Computed values

Crystal & Symmetry & Method & Formation energy [eV/atom] & measured \\
\hline
aluminum phosphate & #69 & r²SCAN & -2.54 & AlPO4 (phase not stated): formation enthalpy = -1733.8 kJ/mol, or -2.9949 eV/atom (single crystal, 298 K) \\